Simulation summary

formula  symmetry  case  theory  remark  result
the reactant complex of the gas-phase protolysis MoF5 + HI → MoF4I + HF  -  doublet  r2SCAN-D4//ωB97X-D3(BJ)  not checked against measurements  enthalpy relative to the separated reactants at 298 K -24.0 kJ/mol
gaseous LuF3  -  name: lutetium trifluoride  binary-encounter-Bethe (BEB) theory on Hartree-Fock orbitals with an ωB97M-V threshold  not checked against measurements; its ionization threshold is unsure; Hartree-Fock's electronic state may differ from DFT's  maximum total electron-impact ionization cross section 6.62 Å²; energy of the electron-impact ionisation cross-section maximum 126 eV
Ir_4 on α-cristobalite SiO₂(101) with 4.9 Cl/nm²  -  lowest form found, unreacted with the surface  HSE06+D3(BJ)//r2SCAN+rVV10  the same calculation in r2SCAN+rVV10 missed its lab check; a much lower form may have been missed; rests on an intact structure that is metastable against reacting with the surface; the heaped form may be barely stable, or a saddle  E_b/n relative to isolated adatoms (positive = attractive) 1.70 eV; E_b/n relative to isolated gas-phase atoms (positive = bound) 3.25 eV; fragmentation energy into adsorbed clusters of 2 and 2 atoms 3.43 eV
single molybdenum adatom at an A-type step, with its square microfacet, on Ru(0001)  -  -  transition-state theory on PBEsol  the same calculation in r2SCAN+rVV10 missed its lab check on barriers  downhill hop rate across the step edge, per path, 25 °C 4.9e-07 s⁻¹; downhill hop rate across the step edge, per path, 100 °C 0.0028 s⁻¹; downhill hop rate across the step edge, per path, 250 °C 55 s⁻¹; downhill hop rate across the step edge, per path, 400 °C 13000 s⁻¹
gas-phase dissociative ionization e⁻ + GeMe(OMe)3 → GeMe(OMe)2 + OCH3⁺ (rearranged) + 2 e⁻  -  -  r2SCAN-D4//ωB97X-D3(BJ)  not checked against measurements  thermochemical threshold at 0 K 11.09 eV
boron monoarsenide (BAs)  F4̄3m  slip by 1/2[11̄0] on the (111) plane, in the shuffle set, under 2% tensile biaxial strain in the plane  PBEsol on r2SCAN geometries  not checked against measurements  unstable stacking energy, atoms relaxed only perpendicular to the fault plane 2925 mJ/m²
pristine TiN(100)  -  reaction [C2H3O2]* + MoF6 → F* + [C2H3O2]MoF5* at a full inhibitor layer of acetic acid (bound by AcOH → C2H3O2* + ½ H2; 5.6 per nm²), 1.78 nm² cell  r2SCAN+rVV10  not checked against measurements; from a constrained structure, not a true saddle; the adsorbed precursor is ionized, so this holds only at about one per cell  activation energy E_a referenced to the adsorbed state 0.59 eV
MoO₂Br₂* → MoOBr₂* + O* on Mo(110) precovered with 10.7 O/nm²  -  1.12 nm² cell  RPBE//rev-vdW-DF2  the layer rearranges into a higher form than its reference, and a lower one may exist; it may split as it lands; the layer has a lower arrangement that the search missed; the saddle has no imaginary mode on a rigid slab; an earlier saddle may be higher  activation energy from the adsorbed reactant 0.93 eV
gaseous CoF3⁺  -  sextet, cation of: cobalt trifluoride  B2GP-PLYP-D3(BJ)//ωB97X-D3(BJ)  a ground state's spin is unsure  electronic spin-state splitting E_quartet − E_sextet 1.03 eV
wurtzite AlN  -  (0001) film at +1% biaxial strain  r²SCAN  not checked against measurements  cell length a 3.138 Å; lattice parameter c 4.951 Å
interstitial O in amorphous In-Ga-Zn oxide (In:Ga:Zn = 3:1:1)  -  at a site where it rests at charge 0 as a peroxide ion, with O bonded to Zn at 1.96 Å, In at 2.22 Å, In at 2.26 Å, and O bonded to Ga at 2.03 Å, Zn at 2.05 Å, In at 2.59 Å, Fermi level at the conduction band minimum, against ½O2  HSE06  a learned potential made the glass; not checked against measurements, and a related check on crystals missed; one site in one model  energy required to form the defect in charge state 0 0.97 eV; energy required to form the defect in charge state -2 -0.73 eV
polar orthorhombic (Pca21) Hf0.5Zr0.5O2 with In on 12.5% of the cation sites and compensating vacancies on 3.12% of the O sites  -  stress-free, one quasi-random Hf14Zr14In4O62 cell, uniform polarization reversal with oxygen crossing the cation planes, through Pbcm  r²SCAN  the same calculation in r2SCAN+rVV10 missed its lab check; real films switch at far lower fields  intrinsic coercive field from the maximum slope of the switching path, forward 19.3 MV/cm; E_c,int from the path's maximum slope, backward direction 20.8 MV/cm